crystal	case	method	remark	electron barrier (interface that the polarization points away from) [eV]	electron barrier (interface that the polarization points toward) [eV]	hole barrier (interface that the polarization points away from) [eV]	hole barrier (interface that the polarization points toward) [eV]
a shorted capacitor of polar (Pca21) ZrO2 (001) between Ti-ended TiN(111) electrodes	8 cation planes thick, rock-salt TiN strained to fit the film, abrupt single-domain model, polarization counted from cubic fluorite, with 1/2 H added for each outermost cation at its top interface, polarized toward the top interface	RPBE on r2SCAN+rVV10 geometries	the same calculation in HSE06 missed its lab check	0.80	0.55	3.16	3.40
ferroelectric o-phase (Pca21) Hf0.5Zr0.5O2 (001) layer between two grounded Mo (110) contacts	thickness: 8 cation planes, alloy: ordered, electrodes: bcc Mo strained to the film, model: abrupt, single-domain, P reference: cubic fluorite, top interface: 100% Sc on the outermost cation sites and 1/2 O removed per site, P direction: top to bottom	RPBE on r2SCAN+rVV10 geometries	the same calculation in HSE06 missed its lab check	2.33	1.33	1.80	2.80